At the PET-OMAD-S (machine-learned potential) level, gamma-TiAl (under biaxial strain of +1.5% in the (001) plane) (remark: without LO-TO splitting) shows a highest Γ-point phonon frequency of 308 cm-1.
At the r2SCAN level, RhPtCu2 [P4/mmm, no. 123] shows a mean density of states in a window of roughly ±0.2 eV centred on EF of 0.901 states/eV per atom, an average band velocity magnitude at EF of 3.155 10⁵ m/s, a spin polarization around the Fermi energy of -66.78 % and a largest on-site spin moment of 0.941 Bohr magnetons.